First-principles data

* amorphous oxide of In and Zn in the atomic ratio 1:1, In atom (neighbours O at 2.09, 2.09, 2.11, 2.20 and 2.26 Å; nearest metal Zn at 3.21 Å; 4.7 Å from the defect) at an O vacancy holding one H (charge 0; as H on metal; the missing O was bonded to 3 In; nearest metals In at 2.0 Å, In at 2.3 Å, Zn at 2.8 Å, In at 2.8 Å and Zn at 3.2 Å): r²SCAN (remark: a learned potential made the glass; it may ionize in a larger cell; this form is never the stable one in HSE06) s-projected atomic spin population (PAW sphere) 0.003 electrons, p contribution to the atom's net spin in its projector augmented-wave (PAW) sphere 0.001 electrons, local d spin magnetization in the PAW sphere 0.001 electrons
* amorphous multicomponent oxide with In, Ga and Zn cations in a mole ratio of 3:2:1, O atom (neighbours Zn at 1.96 Å (which has 3 O), In at 2.12 Å (5 O), In at 2.25 Å (5 O), In at 2.26 Å (6 O); 2.36 Å from the defect) at an O vacancy holding one H (charge 0; as H on metal; the missing O was bonded to 1 In, 1 Ga and 2 Zn; nearest metals Zn at 1.9 Å, Ga at 1.9 Å, Zn at 2.4 Å, In at 2.4 Å and Ga at 2.6 Å): LAK on r2SCAN geometries (remark: a learned potential made the glass; this form is never the stable one in HSE06) s-projected atomic spin population (PAW sphere) 0.004 electrons, p contribution to the atom's net spin in its projector augmented-wave (PAW) sphere 0.053 electrons
* amorphous oxide of Ga and Zn in the atomic ratio 2:1, O atom (neighbours Ga at 1.84 Å (which has 4 O), Ga at 1.87 Å (4 O), Zn at 1.99 Å (3 O); 3.4 Å from the defect) at an O vacancy (charge +1; the missing O was bonded to 2 Ga and 2 Zn; nearest metals Zn at 1.8 Å, Zn at 1.8 Å, Ga at 2.1 Å, Ga at 2.4 Å and Ga at 3.5 Å): HSE06 on r2SCAN geometries (remark: a learned potential made the glass; this form is never the stable one in HSE06) s-projected atomic spin population (PAW sphere) 0.005 electrons, p contribution to the atom's net spin in its projector augmented-wave (PAW) sphere 0.034 electrons
* amorphous In-Ga-Zn oxide (In:Ga:Zn = 1:3:6), Zn atom (neighbours O at 1.92, 1.95, 2.15 and 2.37 Å; nearest metal In at 2.81 Å; 1.94 Å from the defect) at an O vacancy with one H 2.8 Å away (charge 0; as H on metal; the missing O was bonded to 2 In, 1 Ga and 1 Zn; the metals nearest to the vacant site are In at 1.2 Å, Zn at 1.9 Å, Ga at 2.5 Å, In at 3.2 Å and Zn at 3.4 Å): HSE06 on r2SCAN geometries (remark: a learned potential made the glass; it may ionize in a larger cell; this form is never the stable one in HSE06) s-projected atomic spin population (PAW sphere) 0.030 electrons, p contribution to the atom's net spin in its projector augmented-wave (PAW) sphere 0.025 electrons, local d spin magnetization in the PAW sphere 0.012 electrons